Relaxed structures from a DFT study of these cases, among others:
- the reaction HCl(g) → HCl(surface, split or whole) on 4H-SiC(000-1), with one H on each top C atom, after adsorbing 1.0 HCl per nm²
- the removal of one surface atom as SiCl(g) on 4H-SiC(000-1), with one H on each top C atom, after adsorbing 1.0 HCl per nm²
- the removal of one surface atom as Si(g) on 4H-SiC(000-1), with one H on each top C atom
- the reaction HCl(g) → HCl(surface, split or whole) on 4H-SiC(000-1), with one H on each top C atom, after adsorbing 2.0 HCl per nm²
- the removal of one surface atom as SiCl(g) on 4H-SiC(000-1), with one H on each top C atom, after adsorbing 2.0 HCl per nm²
- the reaction HCl(g) → HCl(surface, split or whole) on 4H-SiC(000-1), with one H on each top C atom, after adsorbing 3.1 HCl per nm²
- the removal of one surface atom as SiCl3(g) on 4H-SiC(000-1), with one H on each top C atom, after adsorbing 3.1 HCl per nm²
- the reaction HCl(g) → HCl(surface, split or whole) on 4H-SiC(000-1), with one H on each top C atom, after adsorbing 4.1 HCl per nm²

They can include metastable forms and reference structures, such as a clean host or a free molecule. Learned potentials proposed many of the starting structures, and made any amorphous part.

The surface at one coverage (C48Cl4H28Si48), relaxed in r2SCAN+rVV10 with the first 36 atoms held:
128
Lattice="10.6518 0 0 -5.3259 9.2248 0 0 0 30" pbc="T T F"
H 0 0 2
H 5.326 0 2
H 2.663 1.537 2
H 7.989 1.537 2
H 0 3.075 2
H 5.326 3.075 2
H -2.663 4.612 2
H 2.663 4.612 2
H 0 6.15 2
H 5.326 6.15 2
H -2.663 7.687 2
H 2.663 7.687 2
Si 0 0 3.491
Si 5.326 0 3.491
Si 2.663 1.537 3.491
Si 7.989 1.537 3.491
Si 0 3.075 3.491
Si 5.326 3.075 3.491
Si -2.663 4.612 3.491
Si 2.663 4.612 3.491
Si 0 6.15 3.491
Si 5.326 6.15 3.491
Si -2.663 7.687 3.491
Si 2.663 7.687 3.491
C 3.551 0 4.114
C 8.877 0 4.114
C 0.888 1.537 4.114
C 6.214 1.537 4.114
C -1.775 3.075 4.114
C 3.551 3.075 4.114
C 0.888 4.612 4.114
C 6.213 4.612 4.114
C -1.775 6.15 4.114
C 3.551 6.15 4.114
C -4.438 7.687 4.114
C 0.888 7.687 4.114
Si 8.878 0.002 6.002
Si 0.887 1.539 6.012
Si 6.214 1.532 6.004
Si -1.775 3.075 6.012
Si 3.551 3.074 5.998
Si 0.882 4.613 6.001
Si 6.216 4.612 6.006
Si -1.778 6.15 6.005
Si 3.551 6.152 6.001
Si -4.435 7.69 6.004
Si 0.887 7.687 6.009
Si -1.775 9.224 6.012
C 2.665 1.541 6.642
C 7.988 1.535 6.641
C 5.328 3.068 6.625
C 2.658 4.61 6.619
C -0.009 6.149 6.638
C 5.329 6.155 6.63
C -2.66 7.685 6.649
C 2.668 7.693 6.634
C 5.324 9.222 6.641
C 0.001 3.081 6.654
C -2.66 4.613 6.65
C -0.001 9.22 6.655
Si 2.669 1.544 8.527
Si 7.99 1.534 8.526
Si 0.006 3.083 8.547
Si 5.333 3.058 8.501
Si 2.652 4.604 8.49
Si 7.985 4.615 8.54
Si -0.018 6.15 8.521
Si 5.329 6.162 8.508
Si -2.664 7.683 8.54
Si 2.673 7.699 8.516
Si 0.005 9.216 8.549
Si 5.325 9.222 8.527
C 4.437 4.609 9.032
C 1.77 6.157 9.05
C 1.777 0.006 9.136
C -0.885 1.538 9.142
C 7.093 3.072 9.149
C 4.443 1.541 9.162
C 1.79 3.086 9.175
C -0.886 4.625 9.199
C 7.087 6.146 9.166
C -0.884 7.671 9.198
C 4.437 7.676 9.179
C 1.783 9.219 9.17
H 4.418 4.614 10.121
H 1.75 6.187 10.139
Si 1.773 0.004 11.017
Si -0.877 1.533 11.026
Si 7.094 3.069 11.035
Si 7.108 0.021 11.067
Si 4.439 1.539 11.055
Si 1.81 3.06 11.075
Si -0.921 4.586 11.107
Si 7.078 6.134 11.06
Si -0.921 7.692 11.105
Si 4.455 7.669 11.083
H 2.512 5.39 11.394
C 0.02 0.005 11.62
C 2.671 1.511 11.638
C 8.006 1.562 11.618
C 0.018 3.064 11.632
C 7.952 4.591 11.634
C -2.704 7.697 11.616
C 0.001 9.22 11.639
C 5.401 2.963 11.824
C 5.359 6.182 11.831
C 2.714 4.473 11.929
H 0.843 6.107 11.876
C 2.786 7.898 11.87
C -0.24 6.134 11.988
H 2.246 6.979 12.038
Si 4.539 4.543 12.315
H 0.035 0.019 12.72
H 5.331 0.038 12.736
H 2.668 1.5 12.739
H 8.007 1.574 12.719
H 0.012 3.009 12.727
H 7.904 4.564 12.731
H -2.751 7.736 12.71
H 5.666 2.536 12.804
H 5.601 6.589 12.828
H 2.214 4.57 12.898
H 3.011 8.275 12.875
Si -0.367 6.144 13.837
Cl 4.652 4.552 14.417
Cl -2.238 6.292 14.677
Cl 0.713 7.674 14.682
Cl 0.406 4.468 14.752

The surface at one coverage (C48Cl6H30Si48), relaxed in r2SCAN+rVV10 with the first 36 atoms held:
132
Lattice="10.6518 0 0 -5.3259 9.2248 0 0 0 30" pbc="T T F"
H 0 0 2
H 5.326 0 2
H 2.663 1.537 2
H 7.989 1.537 2
H 0 3.075 2
H 5.326 3.075 2
H -2.663 4.612 2
H 2.663 4.612 2
H 0 6.15 2
H 5.326 6.15 2
H -2.663 7.687 2
H 2.663 7.687 2
Si 0 0 3.491
Si 5.326 0 3.491
Si 2.663 1.537 3.491
Si 7.989 1.537 3.491
Si 0 3.075 3.491
Si 5.326 3.075 3.491
Si -2.663 4.612 3.491
Si 2.663 4.612 3.491
Si 0 6.15 3.491
Si 5.326 6.15 3.491
Si -2.663 7.687 3.491
Si 2.663 7.687 3.491
C 3.551 0 4.114
C 8.877 0 4.114
C 0.888 1.537 4.114
C 6.214 1.537 4.114
C -1.775 3.075 4.114
C 3.551 3.075 4.114
C 0.888 4.612 4.114
C 6.213 4.612 4.114
C -1.775 6.15 4.114
C 3.551 6.15 4.114
C -4.438 7.687 4.114
C 0.888 7.687 4.114
Si 8.876 0.002 6.004
Si 0.887 1.54 6.008
Si 6.215 1.536 6.008
Si -1.775 3.077 6.005
Si 3.55 3.076 5.998
Si 0.886 4.611 6.008
Si 6.217 4.612 6.008
Si -1.775 6.148 6.004
Si 3.551 6.148 6
Si -4.438 7.691 6.009
Si 0.884 7.683 6.008
Si -1.775 9.223 5.999
C 5.323 0 6.641
C 2.67 1.537 6.625
C 7.996 1.538 6.646
C -0.007 3.073 6.643
C 5.323 3.072 6.638
C -2.659 4.613 6.645
C 2.666 4.615 6.631
C -0.003 6.146 6.648
C 5.324 6.152 6.639
C -2.66 7.685 6.631
C 2.665 7.686 6.634
C 10.643 0.006 6.656
Si -0.003 0.018 8.546
Si 2.669 1.54 8.502
Si 7.988 1.54 8.531
Si 0.002 3.085 8.531
Si 5.321 3.076 8.519
Si -2.653 4.612 8.536
Si 2.668 4.618 8.513
Si -0.004 6.137 8.54
Si 5.339 6.143 8.518
Si -2.656 7.679 8.512
Si 2.649 7.685 8.51
Si -0.008 9.214 8.523
C 1.781 0 9.071
C 1.784 3.075 9.067
C 7.093 3.073 9.133
C 1.779 6.147 9.145
C -3.549 6.157 9.148
C 1.773 9.222 9.133
C 4.431 1.533 9.173
C -0.881 1.555 9.226
C -0.881 4.598 9.193
C 4.439 4.613 9.151
C -0.892 7.682 9.158
C 4.437 7.691 9.16
H 1.806 0.034 10.162
H 1.738 3.042 10.161
Si 4.529 1.522 11.046
Si 7.09 3.087 11.016
Si 4.439 4.594 11.043
Si -3.547 6.143 11.039
Si 1.765 6.145 11.035
Si 4.348 7.537 10.996
Si 1.772 9.219 11.014
Si -0.974 1.769 11.109
Si -0.884 4.594 11.126
Si -0.874 7.661 11.055
C 7.931 1.525 11.619
C 5.334 3.073 11.633
C 7.946 4.611 11.596
C 0.024 6.146 11.633
C 5.333 6.141 11.63
C 2.643 7.698 11.618
C 0.017 9.201 11.628
H 2.151 3.872 11.798
C 2.756 4.774 11.781
C -2.556 7.499 11.821
C -0.181 3.113 11.946
H -3.06 8.451 11.869
Cl 5.32 9.19 12.036
Cl 2.724 1.521 12.077
H 7.905 1.553 12.716
H 5.347 3.07 12.732
H 7.909 4.602 12.693
H 5.312 6.14 12.729
H 0.051 6.189 12.729
H 2.651 7.678 12.716
H 0.031 9.213 12.728
H 2.916 5.085 12.822
H -2.382 7.181 12.858
Si -0.112 3.172 13.737
H 2.337 3.324 13.833
C 1.561 3.232 14.591
Cl -1.181 4.784 14.614
Cl 9.615 1.562 14.738
H 1.717 2.245 15.044
Cl 1.951 6.388 15.167
Si 1.997 4.449 15.908
Cl 3.992 4.1 16.35
H -0.015 4.6 17.294
C 1.035 4.371 17.477
H 1.104 3.367 17.901
H 1.432 5.081 18.204

The surface at one coverage (C48Cl6H30Si48), relaxed in r2SCAN+rVV10 with the first 36 atoms held:
132
Lattice="10.6518 0 0 -5.3259 9.2248 0 0 0 30" pbc="T T F"
H 0 0 2
H 5.326 0 2
H 2.663 1.537 2
H 7.989 1.537 2
H 0 3.075 2
H 5.326 3.075 2
H -2.663 4.612 2
H 2.663 4.612 2
H 0 6.15 2
H 5.326 6.15 2
H -2.663 7.687 2
H 2.663 7.687 2
Si 0 0 3.491
Si 5.326 0 3.491
Si 2.663 1.537 3.491
Si 7.989 1.537 3.491
Si 0 3.075 3.491
Si 5.326 3.075 3.491
Si -2.663 4.612 3.491
Si 2.663 4.612 3.491
Si 0 6.15 3.491
Si 5.326 6.15 3.491
Si -2.663 7.687 3.491
Si 2.663 7.687 3.491
C 3.551 0 4.114
C 8.877 0 4.114
C 0.888 1.537 4.114
C 6.214 1.537 4.114
C -1.775 3.075 4.114
C 3.551 3.075 4.114
C 0.888 4.612 4.114
C 6.213 4.612 4.114
C -1.775 6.15 4.114
C 3.551 6.15 4.114
C -4.438 7.687 4.114
C 0.888 7.687 4.114
Si 3.551 0.001 6.009
Si 8.879 0 6
Si 0.887 1.54 6.005
Si 6.212 1.534 6.005
Si -1.774 3.075 6.007
Si 3.55 3.074 6.002
Si 0.887 4.613 6.009
Si 6.216 4.613 6
Si 3.549 6.147 6.005
Si -1.776 6.152 6.005
Si -4.436 7.688 6.007
Si 0.887 7.686 6.002
C 0.004 0.001 6.639
C 2.658 1.54 6.641
C 7.987 1.535 6.633
C 5.327 3.078 6.628
C -2.659 4.613 6.639
C 2.663 4.604 6.647
C 5.324 6.147 6.633
C -0.005 6.152 6.641
C 2.664 7.691 6.628
C 0 9.216 6.647
C 0.003 3.079 6.651
C -2.659 7.692 6.651
Si -0.001 0.005 8.522
Si 2.653 1.538 8.525
Si 7.982 1.536 8.512
Si 0.003 3.079 8.541
Si 5.333 3.085 8.505
Si -2.664 4.617 8.522
Si 2.672 4.591 8.536
Si 5.319 6.149 8.512
Si -0.01 6.15 8.525
Si -2.66 7.691 8.541
Si 2.67 7.697 8.505
Si 0.009 9.204 8.536
C 4.443 1.537 9.064
C 9.755 1.542 9.129
C 7.097 3.074 9.135
C 1.78 6.149 9.064
C 7.092 6.154 9.129
C 4.434 7.686 9.135
C 1.779 0.013 9.177
C 1.779 3.06 9.209
C -0.884 4.625 9.177
C 4.443 4.607 9.163
C -0.884 7.672 9.209
C 1.78 9.22 9.163
H 4.452 1.561 10.154
H 1.788 6.174 10.154
Si 9.739 1.543 11.007
Si 7.112 3.087 11.019
Si 7.076 6.155 11.007
Si 4.449 7.699 11.019
Si 7.129 0.011 11.055
Si 1.732 3.047 11.118
Si -0.938 4.598 11.075
Si 4.466 4.623 11.054
Si -0.931 7.659 11.119
Si -3.601 9.211 11.075
C 10.614 0.017 11.587
C 7.979 1.568 11.615
C -0.049 3.076 11.629
C 7.951 4.629 11.587
C 5.316 6.18 11.615
C -2.712 7.689 11.629
H 4.918 0.726 11.793
H 3.491 1.533 11.775
C 5.469 3.27 11.819
C 2.787 4.405 11.81
H 2.254 5.34 11.788
H 0.827 6.145 11.78
C 2.806 7.882 11.819
C 0.124 9.015 11.812
H 4.913 2.356 11.93
H 2.25 6.968 11.928
C 2.423 1.492 11.956
C -0.242 6.104 11.957
H 10.563 0 12.68
H 7.987 1.578 12.715
H -0.097 3.037 12.723
H 7.9 4.612 12.68
H 5.324 6.191 12.715
H -2.761 7.65 12.723
H 5.674 3.605 12.843
H 3.01 8.216 12.843
H 2.965 4.207 12.871
H 0.304 8.814 12.872
Si 2.382 1.459 13.811
Si -0.288 6.067 13.811
Cl 4.292 1.556 14.557
Cl 1.62 6.183 14.561
Cl -1.276 4.472 14.666
Cl -3.948 9.099 14.668
Cl 1.498 3.003 14.793
Cl -1.192 7.6 14.794

The surface at one coverage (C48Cl6H30Si48), relaxed in r2SCAN+rVV10 with the first 36 atoms held:
132
Lattice="10.6518 0 0 -5.3259 9.2248 0 0 0 30" pbc="T T F"
H 0 0 2
H 5.326 0 2
H 2.663 1.537 2
H 7.989 1.537 2
H 0 3.075 2
H 5.326 3.075 2
H -2.663 4.612 2
H 2.663 4.612 2
H 0 6.15 2
H 5.326 6.15 2
H -2.663 7.687 2
H 2.663 7.687 2
Si 0 0 3.491
Si 5.326 0 3.491
Si 2.663 1.537 3.491
Si 7.989 1.537 3.491
Si 0 3.075 3.491
Si 5.326 3.075 3.491
Si -2.663 4.612 3.491
Si 2.663 4.612 3.491
Si 0 6.15 3.491
Si 5.326 6.15 3.491
Si -2.663 7.687 3.491
Si 2.663 7.687 3.491
C 3.551 0 4.114
C 8.877 0 4.114
C 0.888 1.537 4.114
C 6.214 1.537 4.114
C -1.775 3.075 4.114
C 3.551 3.075 4.114
C 0.888 4.612 4.114
C 6.213 4.612 4.114
C -1.775 6.15 4.114
C 3.551 6.15 4.114
C -4.438 7.687 4.114
C 0.888 7.687 4.114
Si 3.552 0 6.008
Si 8.878 0.001 5.992
Si 0.889 1.541 6.008
Si 6.212 1.535 6.01
Si -1.775 3.075 6.006
Si 3.551 3.075 5.999
Si 0.888 4.614 6.009
Si 6.214 4.61 6.009
Si -1.776 6.149 5.998
Si 3.55 6.15 6.005
Si 0.885 7.689 6.009
Si 6.214 7.684 6.007
C 10.65 0 6.627
C 2.669 1.541 6.64
C 7.991 1.53 6.629
C -0.002 3.081 6.648
C 5.318 3.073 6.64
C -2.656 4.615 6.64
C 2.669 4.609 6.642
C 5.322 6.144 6.646
C -0.009 6.15 6.639
C -2.658 7.684 6.637
C 2.665 7.696 6.626
C 5.323 0 6.662
Si 10.65 0 8.504
Si 2.666 1.541 8.523
Si 7.998 1.521 8.508
Si -0.003 3.083 8.537
Si 5.314 3.07 8.524
Si -2.654 4.626 8.525
Si 2.673 4.598 8.529
Si 5.32 6.141 8.533
Si -0.014 6.153 8.523
Si -2.661 7.683 8.519
Si 2.67 7.706 8.502
Si 0.003 9.224 8.56
C 7.104 3.067 9.049
C 1.777 6.161 9.043
C -0.888 1.537 9.144
C 7.095 6.15 9.142
C 4.435 7.688 9.139
C -3.552 9.224 9.109
C 7.107 0.001 9.177
C 4.442 1.547 9.199
C 1.772 3.074 9.152
C -0.884 4.628 9.205
C 4.444 4.594 9.203
C -0.886 7.675 9.196
H 7.098 3.027 10.135
H 1.77 6.221 10.127
Si -0.863 1.522 11.03
Si 1.759 3.032 11.038
Si 7.075 6.192 11.022
Si 4.455 7.702 11.024
Si -3.567 9.221 10.981
Si 7.099 0.003 11.077
Si 4.389 1.511 11.106
Si -0.907 4.611 11.118
Si 4.426 4.606 11.115
Si -0.939 7.701 11.102
H 2.124 5.338 11.481
C 2.615 1.49 11.609
C -0.006 3.067 11.638
H 7.418 3.901 11.58
C 5.311 6.159 11.623
C -2.716 7.721 11.603
C -5.295 9.222 11.594
C 2.693 4.467 11.738
C -0.005 9.216 11.66
C 8.113 1.386 11.805
C -2.64 4.776 11.751
H 0.851 6.249 11.799
C 2.785 7.852 11.812
H 7.669 2.362 11.862
H 6.174 2.947 11.856
H 2.333 6.883 11.901
C 5.102 3.042 11.986
C -0.214 6.17 11.969
H 2.555 1.454 12.702
H 0.017 3.009 12.734
H 5.334 6.223 12.717
H -2.784 7.741 12.696
H -5.277 9.219 12.694
H 8.298 1.106 12.846
H 2.685 4.403 12.828
H -2.627 4.915 12.835
H 2.981 8.157 12.845
H 0.012 9.212 12.756
Si 5.048 3.031 13.839
Si -0.236 6.163 13.827
Cl 6.254 1.577 14.647
Cl 1.652 6.379 14.602
Cl -0.932 4.447 14.728
Cl 5.753 4.761 14.699
Cl -1.322 7.663 14.726
Cl 3.229 2.734 14.752

The surface at one coverage (C48Cl6H30Si48), relaxed in r2SCAN+rVV10 with the first 36 atoms held:
132
Lattice="10.6518 0 0 -5.3259 9.2248 0 0 0 30" pbc="T T F"
H 0 0 2
H 5.326 0 2
H 2.663 1.537 2
H 7.989 1.537 2
H 0 3.075 2
H 5.326 3.075 2
H -2.663 4.612 2
H 2.663 4.612 2
H 0 6.15 2
H 5.326 6.15 2
H -2.663 7.687 2
H 2.663 7.687 2
Si 0 0 3.491
Si 5.326 0 3.491
Si 2.663 1.537 3.491
Si 7.989 1.537 3.491
Si 0 3.075 3.491
Si 5.326 3.075 3.491
Si -2.663 4.612 3.491
Si 2.663 4.612 3.491
Si 0 6.15 3.491
Si 5.326 6.15 3.491
Si -2.663 7.687 3.491
Si 2.663 7.687 3.491
C 3.551 0 4.114
C 8.877 0 4.114
C 0.888 1.537 4.114
C 6.214 1.537 4.114
C -1.775 3.075 4.114
C 3.551 3.075 4.114
C 0.888 4.612 4.114
C 6.213 4.612 4.114
C -1.775 6.15 4.114
C 3.551 6.15 4.114
C -4.438 7.687 4.114
C 0.888 7.687 4.114
Si 8.878 0.001 6.001
Si 0.885 1.54 6.009
Si 6.213 1.532 5.999
Si -1.777 3.079 6.01
Si 3.551 3.072 5.996
Si 0.885 4.614 6
Si 6.215 4.614 6.008
Si -1.776 6.15 6.007
Si 3.554 6.151 6.004
Si -4.436 7.688 6.006
Si 0.89 7.685 6.008
Si -1.777 9.222 6.01
C 2.661 1.541 6.636
C 7.987 1.538 6.631
C -0.001 3.083 6.648
C 5.328 3.068 6.622
C 2.661 4.608 6.62
C -0.004 6.149 6.641
C 5.33 6.156 6.643
C 2.671 7.69 6.64
C -0.002 9.218 6.643
C 5.324 9.222 6.641
C -2.663 4.619 6.657
C -2.662 7.682 6.654
Si 0.003 0.001 8.524
Si 2.664 1.544 8.518
Si 7.988 1.539 8.51
Si 0.001 3.088 8.537
Si 5.333 3.058 8.496
Si 2.658 4.599 8.493
Si -0.011 6.148 8.525
Si 5.329 6.16 8.528
Si -2.667 7.683 8.546
Si 2.676 7.696 8.525
Si 0.001 9.214 8.529
Si 7.98 4.621 8.552
C 4.441 4.603 9.048
C 1.779 0.007 9.136
C 7.105 0 9.142
C -0.889 1.544 9.126
C 4.438 1.535 9.136
C 7.095 3.072 9.142
C 1.78 6.147 9.065
C 1.78 3.085 9.17
C -0.889 4.629 9.198
C 7.078 6.155 9.208
C -0.883 7.669 9.188
C 4.446 7.682 9.197
H 4.445 4.574 10.136
H 1.799 6.131 10.156
Si 1.78 0.019 11.018
Si 7.098 0.027 11.026
Si 4.431 1.503 11.018
Si -0.892 1.558 11.005
Si 7.1 3.06 11.027
Si 1.762 3.049 11.068
Si -0.932 4.6 11.104
Si -3.551 6.175 11.121
Si -0.911 7.694 11.093
Si 4.47 7.769 11.101
H 3.154 5.125 11.376
C 0.03 0.077 11.608
C 2.67 1.52 11.62
C 8.005 1.552 11.602
C -0.02 3.072 11.63
C 7.937 4.598 11.643
C -2.673 7.726 11.638
C 0.005 9.208 11.607
H 0.848 6.154 11.731
C 5.421 2.868 11.775
H 4.877 3.795 11.793
H 4.851 5.44 11.774
C 2.77 7.906 11.809
H 2.299 6.939 11.891
C 2.61 4.428 11.998
C -0.214 6.144 11.958
C 5.403 6.357 11.965
H 1.9 4.995 12.574
H 5.337 0.049 12.699
H 0.036 0.12 12.704
H 2.678 1.506 12.72
H 8.005 1.553 12.703
H -0.02 3.01 12.726
H 3.284 4.001 12.737
H 7.921 4.532 12.737
H -2.682 7.782 12.733
H 5.579 2.59 12.822
H 2.902 8.254 12.837
Si -0.221 6.146 13.816
Si 5.293 6.389 13.814
Cl 5.89 4.602 14.644
Cl 3.43 6.515 14.629
Cl 0.769 4.573 14.712
Cl -2.016 5.984 14.732
Cl 0.543 7.862 14.656
Cl -4.441 7.993 14.722
